CeCu₂Si₂ in I4/mmm, no. 139, (100) facet, 4.0-Å-thick slab by LDA -> DOS within ~0.2 eV of E_F 3.484 states/eV per atom
VHfNbC₃ in P3m1, no. 156, (112̄0) facet, 6.2-Å-thick slab by HSE12s -> DOS within ~0.2 eV of E_F 0.327 states/eV per atom
CaSc₄Pd₅ in P4/mmm, no. 123, (110) facet, 4.7-Å-thick slab by r²SCAN -> DOS within ~0.2 eV of E_F 0.658 states/eV per atom
Nb3Se2 in I4/mmm, sheet, 3 layers by LDA -> DOS within ~0.2 eV of E_F 0.396 states/eV per atom
HfZr₃Nb, (010) slab, slab thickness of about 14 Å, indexed in the ordered cell, Zr atoms nearest the surface replaced with Ta by HSE -> DOS within ~0.2 eV of E_F 0.932 states/eV per atom
MoReS₃Te in Pm, no. 6, two-dimensional (2D) nanosheet, thickness of 5 layers by HISS (remark: doubtful: the cells may differ in a second way, such as a distortion that only some of them made, so their differences needn't come from the stated change) -> DOS within ~0.2 eV of E_F 0.452 states/eV per atom
Hf2NiGeSi in C2/m, (010) surface, 5.8 Å film by r²SCAN -> DOS within ~0.2 eV of E_F 0.809 states/eV per atom
Sr₄Mg₃Zn₂, (110) slab, slab thickness of about 8 Å, indexed in the ordered cell, Zn atoms nearest the surface replaced with In by r²SCAN -> DOS within ~0.2 eV of E_F 0.853 states/eV per atom
Hf₂FeCu in P4/mmm, no. 123 by HSE -> DOS within ~0.2 eV of E_F 0.551 states/eV per atom, spin polarization ratio near the Fermi energy -21.03 %, maximum site-projected spin moment 1.893 Bohr magnetons
BaAgSb, (100) film, about 7 Å thick (on the ordered crystal's own axes), with Li for the outermost Ag by HSE -> DOS within ~0.2 eV of E_F 0.352 states/eV per atom
TiNb₂V in F4̄3m, no. 216 by AM05 -> DOS within ~0.2 eV of E_F 1.929 states/eV per atom, ⟨v_F⟩ 3.514 10⁵ m/s
AgCu₃In in P1̄, no. 2, (001) facet, 6.1-Å-thick slab by HSEsol (remark: doubtful) -> DOS within ~0.2 eV of E_F 0.254 states/eV per atom
MgZr₃Pt₂PdAl₂ in Amm2, no. 38, (010) facet, 12.4-Å-thick slab by HSE -> DOS within ~0.2 eV of E_F 0.524 states/eV per atom
Nb₂CSe₂ in R3̄m, no. 166, two-dimensional (2D) nanosheet, thickness of 2 layers by HSE06+D3(BJ) -> DOS within ~0.2 eV of E_F 0.192 states/eV per atom
MoRh2Co in I4/mmm, (100) surface, 3.8 Å film by LDA -> DOS within ~0.2 eV of E_F 1.856 states/eV per atom, maximum site-projected spin moment 1.449 Bohr magnetons
Y₂Ta₂C₃ in C2/m, no. 12 by r²SCAN+D3(BJ) -> DOS within ~0.2 eV of E_F 0.408 states/eV per atom